{"formula": "tetragonal Zr₃NbCu₂", "sg": "P4/mmm", "case": "W replacing Nb, 1 in 4", "xc": "SG4", "density of states within about 0.4 eV of the Fermi energy [states/eV per atom]": 1.102}
{"formula": "TiTaMoIr", "case": "(110)-oriented film, about 9 Å thick, with Ni for the outermost Ir", "xc": "r2SCAN meta-GGA", "density of states within about 0.2 eV of the Fermi energy [states/eV per atom]": 0.662}
{"formula": "rhombohedral HgSnBi₂", "sg": "R3̄m", "case": "(112̄0) facet, 6.6 Å film", "xc": "HSE12", "calculated E_g [eV]": 0.00}
{"formula": "tetragonal MgBeSi₂P₄", "sg": "I4̄", "case": "Sn replacing Si (site 2 of 2), 1 in 10", "xc": "r2SCAN meta-GGA", "substitution energy E_sub [eV]": 0.46}
{"formula": "orthorhombic CaYZn₄", "sg": "Immm", "case": "(1 0 0) facet, 8.8 Å film", "xc": "DFT (PBEsol)", "specific surface energy [J/m²]": 1.23}
{"formula": "η-AuSn₄", "sg": "Ccce", "xc": "vdW-DF3-opt2", "density of states within about 0.4 eV of the Fermi energy [states/eV per atom]": 0.432}
{"formula": "ZrNiGe", "sg": "P63mc", "case": "(10-10) surface, 3.5 Å film", "xc": "HSEsol", "calculated E_g [eV]": 0.00}
{"formula": "hexagonal Zr₂In", "sg": "P6₃/mmc", "case": "(101̄0) facet, 8.7 Å film", "xc": "r2SCAN+rVV10+SOC", "work function Φ [eV]": 3.90}
{"formula": "rhombohedral Pd₄Ag", "sg": "R3̄m", "case": "(101̄1) facet, 7.1 Å film", "xc": "DFT (PBEsol)", "specific surface energy [J/m²]": 1.83}
{"formula": "Z-phase NbCrN", "case": "(1 1 0) facet, 10.6 Å film", "xc": "mBEEF", "calculated E_g [eV]": 0.00}
{"formula": "Hf3RhCu2Al3", "sg": "P31m", "case": "Fe substituting for Rh, 1 in 6", "xc": "DFT (PBEsol)", "density of states within about 0.4 eV of the Fermi energy [states/eV per atom]": 0.683}
{"formula": "NiAs-type AlP", "case": "(101̄0) facet, 9.3 Å film", "xc": "r2SCAN+rVV10", "work function Φ [eV]": 5.92}